Computed values

Compound; Symmetry; System; Functional; Electronic density of states near the Fermi level (within about 0.4 eV) [states/eV per atom]
Ga9Zr2Y; P4/mmm; Ti dopant on a Zr site, 1-in-4 replacement; HSEsol; 0.338